clean NiSi(010) surface (indexed in Pnma with b as the shortest axis), surface Si atom (bonded to 4 Ni and Si, and to Cl of the adsorbate; level with the adsorbate-free surface's top heavy atom) beside intact adsorbed AlMeCl2, coverage 0.89 per nm² by r2SCAN on r2SCAN+rVV10 geometries (remark: the thin slab distorts; the surface is metastable, as it has a lower form; at best metastable, as a reacted form is lower) -> ground-state partial charge on Si from Bader analysis 0.65 e, Bader charge of Si with the core hole (hole charge included) -0.12 e